Simulation summary

Compound; Space group; Functional; Result
MgScInS4; Imma; r2SCAN; "dE_g/dP 8.3 meV/GPa; calculated dE_g/d ln V -0.63 eV; calculated V(∂Eg^dir/∂V) -0.63 eV; bulk modulus 76.3 GPa"
calcium thioaluminate; Cccm; r2SCAN; "dE_g/dP -32.9 meV/GPa; calculated dE_g/d ln V 1.39 eV; calculated V(∂Eg^dir/∂V) 0.95 eV; bulk modulus 42.3 GPa"
Ba3LaRhO6; R-3c; r2SCAN; "dE_g/dP 12.8 meV/GPa; calculated dE_g/d ln V -1.30 eV; calculated V(∂Eg^dir/∂V) -1.46 eV; bulk modulus 102 GPa"
Ba3V2O3S4; P63; r2SCAN; "dE_g/dP -18.1 meV/GPa; calculated dE_g/d ln V 0.89 eV; calculated V(∂Eg^dir/∂V) 0.88 eV; volume scaling exponent of the magnetic moment 0.12; bulk modulus 49.2 GPa"